DFT results

Calculations on the reaction SiHOC(CH3)(CHC(CH3)(O))* → acac* + SiH* on Ru(10-11) (acac: acetylacetonate) with rev-vdW-DF2 yield an O-Si bond length in the transition state (breaking bond) of 2.37 Å, an imaginary frequency of the transition state (magnitude, rigid slab) of 88 cm-1, a net Bader charge of the adsorbate at the transition state of -0.53 e and a zero-point energy correction to the forward activation energy of -0.03 eV.

Calculations on OSiO* ⟶ SiO* + O* at the Si-terminated (011) facet of PtSi (lattice constants b < a < c) with rev-vdW-DF2 yield an O-Si bond length in the transition state (breaking bond) of 2.25 Å, an imaginary frequency of the transition state (magnitude, rigid slab) of 91 cm-1, a net Bader charge of the adsorbate at the transition state of -1.63 e and a zero-point energy correction to the forward activation energy of -0.05 eV.

With rev-vdW-DF2, we obtain for SiCl2OCH(CH2N(CH3)2)(CH3)* → SiCl2* + dmap* on the Ni/Si-terminated NiSi(111) surface (dmap: 1-dimethylamino-2-propoxide) an O-Si bond length in the transition state (breaking bond) of 2.24 Å, an imaginary frequency of the transition state (magnitude, rigid slab) of 167 cm-1, a net Bader charge of the adsorbate at the transition state of -0.58 e and a zero-point energy correction to the forward activation energy of -0.01 eV.

With rev-vdW-DF2, we obtain for the reaction SiI2OC(CH3)(CHC(CH3)(O))* → acac* + SiI2* on Si-terminated CoSi2(111) (acac: acetylacetonate) an O-Si bond length in the transition state (breaking bond) of 2.33 Å, an imaginary frequency of the transition state (magnitude, rigid slab) of 120 cm-1, a net Bader charge of the adsorbate at the transition state of -0.85 e and a zero-point energy correction to the forward activation energy of -0.04 eV.

With rev-vdW-DF2, we obtain for SiHOH(ads) → OH(ads) + SiH(ads) on Mo(111) an O-Si bond length in the transition state (breaking bond) of 2.49 Å, an imaginary frequency of the transition state (magnitude, rigid slab) of 173 cm-1, a net Bader charge of the adsorbate at the transition state of -0.90 e and a zero-point energy correction to the forward activation energy of -0.06 eV.

Calculations on on Ir(111), the step SiHOC(CH3)(CHC(CH3)(O))(a) → acac(a) + SiH(a) (acac: acetylacetonate) with rev-vdW-DF2 yield an O-Si bond length in the transition state (breaking bond) of 2.42 Å, an imaginary frequency of the transition state (magnitude, rigid slab) of 186 cm-1, a net Bader charge of the adsorbate at the transition state of 0.52 e and a zero-point energy correction to the forward activation energy of -0.05 eV.

Calculations on the reaction cyclo[C(CF3)CHC(CF3)OSiO]* → SiOC(CF3)(CHC(CF3)(O))* on Rh(211) with rev-vdW-DF2 yield an O-Si bond length in the transition state (breaking bond) of 2.32 Å, an imaginary frequency of the transition state (magnitude, rigid slab) of 64 cm-1, a net Bader charge of the adsorbate at the transition state of 0.08 e and a zero-point energy correction to the forward activation energy of -0.02 eV.

With rev-vdW-DF2, we obtain for the decomposition of surface-bound SiCl3OCH3 to surface-bound CH3O and SiCl3 on silicon-terminated TaSi2(10-12) (remark: DFT didn't follow the whole path) an O-Si bond length in the transition state (breaking bond) of 1.76 Å, an imaginary frequency of the transition state (magnitude, rigid slab) of 31 cm-1, a net Bader charge of the adsorbate at the transition state of -0.41 e and a zero-point energy correction to the forward activation energy of -0.01 eV.

Calculations on SiO* → O* + Si* on Al-terminated θ-CuAl2(001) with rev-vdW-DF2 yield an O-Si bond length in the transition state (breaking bond) of 2.40 Å, an imaginary frequency of the transition state (magnitude, rigid slab) of 286 cm-1, a net Bader charge of the adsorbate at the transition state of -2.34 e and a zero-point energy correction to the forward activation energy of -0.02 eV.